gas-phase dissociative electron attachment e⁻ + MoCl4(NCMe) → MoCl3(NCMe)⁻ (rearranged) + Cl, NCMe: acetonitrile; B2GP-PLYP-D3(BJ)//ωB97X-D3(BJ) (remark: not checked against measurements); 0 K thermochemical threshold energy: 0.97 eV
dissociative attachment process e + Si2Br6 → Br⁻ + SiBr3SiBr2 in the gas phase, parent molecule: hexabromodisilane; CCSD(T)//ωB97X-D3(BJ) (remark: not checked against measurements); 0 K thermochemical threshold energy: 0.51 eV
gas-phase dissociative ionization e⁻ + BMe2(tBu) → BMe2 + tBu⁺ + 2 e⁻; PBE0-D3(BJ)//ωB97X-D3(BJ) (remark: not checked against measurements); 0 K thermochemical threshold energy: 10.48 eV
the gas-phase dissociative ionization e⁻ + S(NMe2)2 → S(NMe2) + NMe2⁺ (rearranged) + 2 e⁻; ωB97M-V//ωB97X-D3(BJ) (remark: not checked against measurements); 0 K thermochemical threshold energy: 7.82 eV
gas-phase dissociative ionization e⁻ + Si(NMe2)2(OiPr) → Si(NMe2)(OiPr) + NMe2⁺ (rearranged) + 2 e⁻; r2SCAN-D4//ωB97X-D3(BJ) (remark: not checked against measurements); 0 K thermochemical threshold energy: 7.90 eV
gas-phase dissociative ionization e⁻ + Te(NH2)(NEt2) → Te(NEt2) + NH2⁺ + 2 e⁻; CCSD(T)//ωB97X-D3(BJ) (remark: not checked against measurements); 0 K thermochemical threshold energy: 13.33 eV
the gas-phase dissociative ionization e⁻ + CrCp(OH) → CrCp⁺ + OH + 2 e⁻; r2SCAN-D4//ωB97X-D3(BJ) (remark: not checked against measurements); 0 K thermochemical threshold energy: 10.78 eV
gas-phase dissociative electron attachment e⁻ + YCl3(NMe3) → YCl3⁻ + NMe3; ωB97M-V//ωB97X-D3(BJ) (remark: not checked against measurements); 0 K thermochemical threshold energy: 0.29 eV
the gas-phase dissociative electron attachment e⁻ + Mg(EtCp)(NH2) → Mg(EtCp) + NH2⁻; ωB97M-V//ωB97X-D3(BJ) (remark: not checked against measurements); 0 K thermochemical threshold energy: 3.01 eV
gas-phase dissociative ionization e⁻ + Ru(CO)4(py) → Ru(CO)4 + pyridine⁺ + 2 e⁻, py: pyridine; ωB97M-V//ωB97X-D3(BJ) (remark: not checked against measurements); 0 K thermochemical threshold energy: 10.15 eV
the gas-phase dissociative ionization e⁻ + Fe(CO)4(N2) → Fe(CO)4 + N2⁺ + 2 e⁻; PBE0-D3(BJ)//ωB97X-D3(BJ) (remark: the double hybrid and the other functionals disagree; a ground state's spin is unsure); 0 K thermochemical threshold energy: 16.20 eV
gas-phase ion-pair formation e⁻ + Sb(OH)(OiPr)2 → Sb(OiPr)2⁺ + OH⁻ + e⁻; B2GP-PLYP-D3(BJ)//ωB97X-D3(BJ) (remark: not checked against measurements); 0 K thermochemical threshold energy: 8.67 eV
gas-phase dissociative electron attachment e⁻ + PtMe2(PMe3) → PtMe(PMe3)⁻ + CH3; B2GP-PLYP-D3(BJ)//ωB97X-D3(BJ) (remark: not checked against measurements); 0 K thermochemical threshold energy: 0.60 eV
gas-phase dissociative ionization e⁻ + PtCl2(tmeda) → PtCl2 + tmeda⁺ + 2 e⁻, tmeda: tetramethylethylenediamine; B2GP-PLYP-D3(BJ)//ωB97X-D3(BJ) (remark: not checked against measurements); 0 K thermochemical threshold energy: 10.65 eV
gas-phase dissociative ionization e⁻ + Cu(nacnac)(N2) → Cu(nacnac) + N2⁺ + 2 e⁻, nacnac: N,N'-dimethyl-2,4-pentanediiminato; PBE0-D3(BJ)//ωB97X-D3(BJ) (remark: not checked against measurements); 0 K thermochemical threshold energy: 16.36 eV
the gas-phase dissociative electron attachment e⁻ + Mg(EtCp)(OH) → Mg(EtCp) + OH⁻; ωB97M-V//ωB97X-D3(BJ) (remark: not checked against measurements); 0 K thermochemical threshold energy: 3.03 eV
gas-phase dissociative electron attachment e⁻ + IrCp(CO)(thf) → Ir(CO)(thf)⁻ + Cp, thf: tetrahydrofuran; B2GP-PLYP-D3(BJ)//ωB97X-D3(BJ) (remark: not checked against measurements); 0 K thermochemical threshold energy: 2.14 eV
gas-phase dissociative ionization e⁻ + MoOCl(OiPr) → MoO(OiPr)⁺ + Cl + 2 e⁻; CCSD(T)//ωB97X-D3(BJ) (remark: not checked against measurements; some of this molecule's thresholds have a large triples correction); 0 K thermochemical threshold energy: 11.85 eV
gas-phase dissociative electron attachment e⁻ + Ti(SiMe3)(OMe)3 → Ti(OMe)3⁻ + SiMe3; r2SCAN-D4//ωB97X-D3(BJ) (remark: not checked against measurements); 0 K thermochemical threshold energy: 2.05 eV
the gas-phase dissociative ionization e⁻ + ZrCl4(OH2) → ZrCl3(OH2) + Cl⁺ + 2 e⁻; CCSD(T)//ωB97X-D3(BJ) (remark: not checked against measurements); 0 K thermochemical threshold energy: 17.66 eV
the gas-phase ion-pair formation e⁻ + P(NEt2)2(OH) → P(NEt2)(OH)⁻ + NEt2⁺ (rearranged) + e⁻; PBE0-D3(BJ)//ωB97X-D3(BJ) (remark: not checked against measurements); 0 K thermochemical threshold energy: 7.58 eV
gas-phase dissociative ionization e⁻ + CoF(iPr-amd) → CoF⁺ + iPr-amd + 2 e⁻, iPr-amd: N,N'-diisopropylacetamidinato; r2SCAN-D4//ωB97X-D3(BJ) (remark: not checked against measurements); 0 K thermochemical threshold energy: 12.80 eV
the gas-phase ion-pair formation e⁻ + TeH(hmds) → Te(hmds)⁺ + H⁻ + e⁻, hmds: bis(trimethylsilyl)amido; PBE0-D3(BJ)//ωB97X-D3(BJ) (remark: not checked against measurements); 0 K thermochemical threshold energy: 9.02 eV
gas-phase dissociative ionization e⁻ + NMe2Pr → nPr + NMe2⁺ (rearranged) + 2 e⁻, parent molecule: N,N-dimethylpropylamine; PBE0-D3(BJ)//ωB97X-D3(BJ); 0 K thermochemical threshold energy: 9.00 eV
gas-phase dissociative ionization e⁻ + V(NMe2) → V + NMe2⁺ (rearranged) + 2 e⁻; PBE0-D3(BJ)//ωB97X-D3(BJ) (remark: not checked against measurements; a ground state's spin is unsure); 0 K thermochemical threshold energy: 9.19 eV
gas-phase dissociative electron attachment e⁻ + CrO2(OiPr)2 → CrO(OiPr)2 + O⁻; B2GP-PLYP-D3(BJ)//ωB97X-D3(BJ) (remark: not checked against measurements; the double hybrid and the other functionals disagree; spin-contaminated); 0 K thermochemical threshold energy: 5.04 eV
gas-phase dissociative ionization e⁻ + Ti(CH2Ph)Cl3 → Ti(CH2Ph)Cl2 + Cl⁺ + 2 e⁻; PBE0-D3(BJ)//ωB97X-D3(BJ) (remark: not checked against measurements); 0 K thermochemical threshold energy: 16.80 eV
gas-phase ion-pair formation e⁻ + Mg(NHMe)(NEtMe) → Mg(NEtMe)⁻ + NHMe⁺ (rearranged) + e⁻; r2SCAN-D4//ωB97X-D3(BJ) (remark: not checked against measurements); 0 K thermochemical threshold energy: 8.09 eV
gas-phase dissociative ionization e⁻ + ZnCl2(NHMe2) → ZnCl(NHMe2)⁺ + Cl + 2 e⁻; CCSD(T)//ωB97X-D3(BJ) (remark: not checked against measurements); 0 K thermochemical threshold energy: 10.49 eV
gas-phase dissociative ionization e⁻ + W(C2Me2)(CO)5 → W(C2Me2)(CO)4 + CO⁺ + 2 e⁻, C2Me2: 2-butyne; ωB97M-V//ωB97X-D3(BJ) (remark: not checked against measurements); 0 K thermochemical threshold energy: 14.88 eV
gas-phase ion-pair formation e⁻ + AsMe2(OSiMe3) → AsMe2⁺ + OSiMe3⁻ + e⁻; PBE0-D3(BJ)//ωB97X-D3(BJ) (remark: not checked against measurements); 0 K thermochemical threshold energy: 8.73 eV
gas-phase dissociative ionization e⁻ + AlCl(NMe2) → AlCl + NMe2⁺ (rearranged) + 2 e⁻; ωB97M-V//ωB97X-D3(BJ) (remark: not checked against measurements); 0 K thermochemical threshold energy: 7.45 eV